Computed values

formula  space group  theory  result
Ni6 Pt1 Ru1 Si8  Pm, #6  vdW-DF-cx  D(E) averaged from about 0.4 eV below to about 0.4 eV above E_F 0.307 states/eV per atom
Ag1 Pb1  Pm-3m, #221  DFT-PBEsol  D(E) averaged from about 0.2 eV below to about 0.2 eV above E_F 0.339 states/eV per atom; Fermi velocity averaged over the Fermi surface 11.58 10⁵ m/s